Simulation summary

r2SCAN meta-GGA gives monoclinic IrS2Se3Y6 (space group C2/m) a volume of 23 Å³ per atom.
r2SCAN meta-GGA gives cubic F6Rb2RhTl (space group Fm-3m) a volume of 19 Å³ per atom.
r2SCAN+rVV10 gives triclinic C10H10CuN2O4 (space group P-1) a volume of 10 Å³ per atom.
r2SCAN+rVV10 predicts that rhombohedral KPaSb2 (space group R-3m) has a volume of 35 Å³ per atom.
r2SCAN meta-GGA gives Y6Mg23C (space group Fm-3m) a volume of 24 Å³ per atom.
r2SCAN meta-GGA predicts that monoclinic Mn3P2Sc (space group C2/m) has a volume of 14 Å³ per atom.
r2SCAN meta-GGA predicts that orthorhombic GaSc3Zn3 (space group Imm2) has a volume of 18 Å³ per atom.
r2SCAN meta-GGA predicts that orthorhombic HfIn5Sc6 (space group Immm) has a volume of 23 Å³ per atom.